Calculated properties

[rev-vdW-DF2//r2SCAN+rVV10] Rh(111) slab, initially bare, with F surface coverage of 4.0 atoms per square nanometre, reaction HF(g) → F(surface) + 1/2 H2(g), in-plane supercell area: 0.75 nm2 (remark: r2SCAN+rVV10 missed its lab check; r2SCAN+rVV10's magnetism here may be an artefact): integral reaction energy at this coverage, averaged from zero coverage = 0.13 eV
[DFT (r2SCAN)] amorphous Ga-Zn oxide (Ga:Zn = 1:2), Zn atom (with a share of the trapped electrons; neighbours O at 1.88 and 1.99 Å; nearest metal Zn at 2.40 Å; 1.77 Å from the defect) at an O vacancy holding one H (charge -1; as H on metal; the missing O was bonded to 1 Ga and 3 Zn; nearest metals Zn at 1.8 Å, Zn at 1.9 Å, Zn at 1.9 Å, Ga at 2.3 Å and Zn at 3.2 Å) (remark: such values missed their lab check; a learned potential made the glass; metals trap two of the electrons, and in HSE06 such forms are almost never as stable as charge +1): ⁶⁷Zn quadrupole coupling constant (C_Q) = 38.9 MHz, electric field gradient asymmetry parameter = 0.35
[r2SCAN+rVV10 on r2SCAN geometries] an extra Ni atom in amorphous Si2N2O, charge -1, Fermi level at mid-gap, mean over cells' lowest sites (remark: not checked against measurements; a learned potential made the glass; the guest binds to a flaw of the glass in some cells): dissolution energy relative to bulk Ni = 2.03 eV, solution energy relative to an isolated Ni atom = -2.82 eV
[HSE06 on r2SCAN+rVV10 geometries] ZrO2:(Ca,Nb) in the polar Pca2₁ phase, on 3.12% and 6.25% of cation sites respectively, cell relaxed to zero stress, single Zr29Nb2CaO64 SQS, all units switched together via the tetragonal structure: calculated electronic band gap (at the transition state) = 4.84 eV
[r2SCAN+rVV10] hydroxylated bixbyite In2O3(111) (3.4 bridging OH nm⁻²), etch step *In + *OH + HF(g) → *In-F + H2O(g) (HF turning OH into H2O), lateral cell size: 1.78 nm²: zero-point energy term in the adsorption energy of the pre-reaction complex = 0.04 eV, ΔZPE of reaction (isolated reactants to isolated products) = 0.02 eV
[harmonic transition-state theory on rev-vdW-DF2] CH3OH* → CH3O* + H* on Si-terminated ZrSi2(021) (c < a < b) (remark: this method missed its lab check on barriers): log10 of the rate constant of the forward reaction in s⁻¹ at 200 °C = 10.9, log10 of the rate constant of the forward reaction in s⁻¹ at 300 °C = 11.3, log10 of the rate constant of the forward reaction in s⁻¹ at 400 °C = 11.6, log₁₀(k_−1/s⁻¹), reverse step, per site with θ = 1 for each reacting adsorbate, T = 300 °C = -2.3, log10 of the reactive sticking probability at 300 °C = 0.0
[CCSD(T)//ωB97X-D3(BJ)] gas-phase dissociation SeMePh → SePh + CH3 (remark: not checked against measurements): bond dissociation energy (BDE) at 0 K = 2.52 eV
[r2SCAN + Landauer transport] Al substituting for Co at the Σ9 (221)[1-10] symmetric tilt grain boundary in fluorite CoSi2, 2.36 solute atoms per nm² (remark: this method missed its lab check on pure metals' clean boundaries; may not be converged): segregation-induced change in GB specific resistance = 0 fΩ m², resistance–area product (RA) = 1.98 fΩ m², average reflection probability R = 61.6 %, G/A (Landauer) = 0.3114 ×10¹⁵ S/m²
[r2SCAN+rVV10] adsorbate-free Mo (110) facet, C atom (bonded to 3 H and N; one of 4 alike) of intact adsorbed SiH2(NMe2)2, 0.89 nm⁻² coverage: shortest C-H bond distance = 1.09 Å, longest C–H bond = 1.10 Å, length of the C–N bond = 1.45 Å, height h above the top non-H atom of the adsorbate-free slab = 4.0 Å
[ωB97M-V/SMD//B3LYP-D4] aqueous Si-H bond oxidation with AcOOH as the oxidant in the Si(GeH3)(SiH3)2-H cluster used to model SiGe, concerted oxidation with 3 additional explicit waters, etchant concentration 1 mol L⁻¹ (remark: this method missed its lab check): contribution of the gas-phase electronic energy to Δ‡G at T = 25 °C = 105.2 kJ/mol, ΔΔG‡_solv (continuum model, 25 °C) = -15.3 kJ/mol, zero-point correction to the Gibbs free energy barrier at 25 °C = -1.9 kJ/mol, thermal enthalpy contribution to the Gibbs free energy of activation at 25 °C = 0.2 kJ/mol, −TΔS contribution to ΔG‡ at 25 °C = 55.6 kJ/mol
[hybrid DFT (HSE06)] Dy2O3 (Ia-3), Au on Dy's site, on the 24d site with 6 O neighbours at a mean 2.28 Å (remark: the carriers may be the host's own; a charge may not be stable; a further charge may be stable): maximum stable charge state = 2 e
[HSE06-D3(BJ) on r2SCAN+rVV10 geometries] monolayer HfSSe on monolayer SnS2, Se-Hf-S from the bottom, in AbC BcA stacking, site letters run upward, cations lowercase and anions uppercase, layers constrained to equal in-plane lattice constants (remark: not checked against measurements): electrostatic potential step Δφ across the slab (vacuum above minus below) = 90.6 mV
[HISS] O vacancy decorated with H and F near the interface of amorphous Al2O3 on amorphous InGaZnO4, distance from interface 1 into the amorphous Al2O3: 5.1 Å (remark: one site in one model; shallow levels aren't counted): only stable charge state within the gap of amorphous InGaZnO4 = 2 e
[detailed balance with unit sticking on r2SCAN+rVV10//rev-vdW-DF2] SiH2I2 on Si/Ti-terminated Ti5Si3(0001) (remark: the same calculation in rev-vdW-DF2 missed its lab check on binding energies; run without spin, with rev-vdW-DF2's change with spin added; the program warned about an electronic state; an adsorbate has partly split; some starts fell apart, so it may be short-lived): log10 of the desorption rate constant in s⁻¹ at 200 °C = -16.5, log10 of the desorption rate constant in s⁻¹ at 300 °C = -10.7, log10 of the desorption rate constant in s⁻¹ at 400 °C = -6.6
[hybrid DFT (HSE06)] HfO4Si (I4_1/amd), Si–Si defect pair (Si(Hf)–Si(Hf)), charge +3, spin 3/2, about C1 symmetry, nucleus: O with 1 Si at 1.64 Å and 2 Hf at 2.15 to 2.22 Å, 4.43 Å from the atom with the most spin: ¹⁷O isotropic hyperfine coupling constant = -3.92 MHz, axial component of the ¹⁷O hyperfine tensor, (A∥ − A_iso)/2 = -3.84 MHz, C_Q(¹⁷O) = -2.43 MHz, asymmetry parameter η = 0.81, spin-up minus spin-down electron count in the atom's Voronoi cell = 0.062 electrons, s-orbital spin population in the atom's PAW sphere = 0.002 electrons
[optB88-vdW//rev-vdW-DF2] CH3CH2O adsorbed on Ru(0001) precovered with 3.1 Me-amd per nm², 1.59 nm² cell, Me-amd: N,N'-dimethylacetamidinate (remark: the same calculation in rev-vdW-DF2 missed its lab check on clean surfaces; the clean surface's cell may differ in width): ΔE_ads relative to the clean surface (positive = weaker adsorption) = 0.76 eV
[DD-PBE0 on HSE06 geometries] ordered Hf0.5Zr0.5O2 (Pc), O–Si defect pair (O(i)–Si(Hf)), polar orthorhombic phase, Hf and Zr in alternate (001) planes, charge -1, spin 1/2, about C1 symmetry, nucleus: Si with 6 O at 1.74 to 2.01 Å, part of the defect, 1.75 Å from the atom with the most spin (remark: this charge is never the stable one; the isotropic part lacks core polarization): isotropic ²⁹Si hyperfine parameter A_iso = 18.1 MHz, anisotropic part b of the silicon-29 hyperfine interaction (where A∥ = a + 2b) = -0.97 MHz
[optB88-vdW//rev-vdW-DF2] CHCHCCHCH2CHC* → CCHCH2CHCCHC* + H* on Pt(111) (remark: the same calculation in rev-vdW-DF2 missed its lab check): forward barrier E_a,fwd, referenced to the adsorbed reactant = 0.96 eV
[RPBE on rescaled rev-vdW-DF2 geometries] Mo/Si-terminated tetragonal MoSi2(110) surface with subsurface interstitial O, O coverage of 1.9 atoms/nm², most favorable site at most 2.15 Å beneath the surface (remark: the same calculation in rev-vdW-DF2 missed its lab check on pure metals; a host atom moved far off its site): E_abs(O) relative to gas-phase H2O minus H2 (negative = energetically favorable) = 1.80 eV, energy difference ΔE with respect to O at the surface adsorption site = 2.45 eV
[r2SCAN+rVV10] W replacing Hf near the interface of amorphous HfO2 on a single WS2 layer, 2.3 Å into the amorphous HfO2 from interface 1, at a site bonded to 6 O, Fermi level at the VBM of monolayer WS2, against bcc W and hcp Hf (remark: one site in one model; not checked against measurements): formation energy of the +1 charge state = 3.94 eV, formation energy of the 0 charge state = 6.40 eV
[rev-vdW-DF2 on r2SCAN+rVV10 geometries] lone vanadium atom on a free-standing one-layer 1T-PtS2 membrane with one missing S atom in the top face (remark: the same calculation in r2SCAN+rVV10 missed its lab check; a lower state that displaces an atom of the sheet isn't counted): depth of the deepest binding site below the free-atom energy (positive if bound) = 4.81 eV
[TASK on r2SCAN geometries] carbon-doped AlSb (F-43m) with a dopant concentration of 5.4×10²⁰ atoms/cm³ (3.12% of the aluminum replaced), ordered doping with neutral centers, lattice parameters constrained to undoped r2SCAN+rVV10 values, excluding spin-orbit coupling (remark: not checked against measurements): undoped-host L-valley offset E_L − E_c = 0.373 eV, dopant-induced change in the L-valley offset from the conduction band edge = 0.007 eV, CBM-referenced Gamma-valley energy of the dopant-free host = 0.956 eV, change in Γ-valley energy upon doping, measured from the conduction band edge = -0.094 eV
[PBE0-D3(BJ)//ωB97X-D3(BJ)] gas-phase dissociative ionization e⁻ + CoCp(SMe2) → CoCp⁺ + Me2S + 2 e⁻ (remark: not checked against measurements): thermodynamic energy threshold E_thr at 0 K = 8.10 eV
[r2SCAN+rVV10] RbNbO3 adopting a defect-pyrochlore lattice, stress-free, space group Cc (remark: not checked against measurements; the defect-pyrochlore cell's phonons weren't tested): average Rb bond length = 2.777 Å, effective number of neighbours coordinating rubidium = 6, average Nb bond length = 1.982 Å, effective number of neighbours coordinating niobium = 5.7